Calculated properties

huntite-type PrGa3(BO3)4; DFT (r2SCAN) (remark: 4f levels left out); ΔE_hull 7 meV/atom; D_calc 4.93 g/cc
SrMnGa2Ge in P4/mmm; DFT (r2SCAN); electron occupation of the 4s subshell per germanium atom 1.5; occupied Ge 4s band center relative to the Fermi level -8.83 eV; electron occupation of the 4p subshell per germanium atom 3.0; occupied Ge 4p band center relative to the Fermi level -2.93 eV
Mg4NbPt5 in P4/mmm; DFT (r2SCAN); DOS at E_F with SOC 0.34 per eV per atom; E_coh (SOC) 4.72 eV atom⁻¹
scheelite-type HfSiO4 in I41/a; DFT (r2SCAN); mean Bader atomic volume of hafnium 9.5 Å^3; mean Bader atomic volume of silicon 2.7 Å^3; mean Bader atomic volume of oxygen 11.5 Å^3
YCuHfS4 in Imma; DFT (r2SCAN); electron occupation of the 4d subshell per yttrium atom 1.8; electron occupation of the 3d subshell per copper atom 9.7; barycentre of the filled part of the Cu 3d band referenced to the valence band edge E_v -1.40 eV; electron occupation of the 5d subshell per hafnium atom 2.6; electron occupation of the 3p subshell per sulfur atom 4.7; barycentre of the filled part of the S 3p band referenced to the valence band edge E_v -3.25 eV
AcTh2GeN5 in I4/mcm; DFT (r2SCAN); ab-plane effective electron mass 0.64 mₑ; electron effective mass along c 7.8 mₑ
YRhGe3 in I4mm; DFT (r2SCAN); modulus of elasticity in shear 40.1 GPa; tensile modulus 107 GPa; lateral contraction ratio ν 0.34; D_calc 7.21 g/cc; bulk modulus (K) 110 GPa; A^U 0.05
Cu3ZnAl2 in Imma; DFT (r2SCAN); heat of formation -0.19 eV atom⁻¹
AgBi3O6 in P2_1/c; DFT (r2SCAN); DOS effective mass m_d* of the conduction band 1.9 mₑ; 300 K effective density of conduction-band states N_C 6.3e+19 cm⁻³; CB1–CB2 separation 0.27 eV; effective mass (holes) 4.6 mₑ; hole density-of-states effective mass 8.9 mₑ; effective density of states in the valence band at room temperature 6.7e+20 cm⁻³
Sr4HfO6 in R-3c; r2SCAN shifted to the HSE06 gap; index of refraction at 589 nm for light polarized perpendicular to the c-axis 1.90; refractive index for 589 nm light polarised parallel to the c-axis 1.94
Ir2InGa2 in P4/mbm; DFT (r2SCAN); reflectivity for light of wavelength 450 nm 56 %; reflectivity for light of wavelength 550 nm 54 %; reflectivity for light of wavelength 633 nm 53 %; reflectivity for light of wavelength 650 nm 53 %
Ba2LaGeS5 in Cmc2_1; r2SCAN+rVV10; main component V_zz of the EFG tensor at La 7.18 ×10²¹ V/m²; asymmetry parameter of the electric field gradient at La 0.01; La NQCC (absolute value) 35.7 MHz; max. NQR freq. (La) 7.66 MHz; main component V_zz of the EFG tensor at Ge -9.51 ×10²¹ V/m²; asymmetry parameter of the electric field gradient at Ge 0.29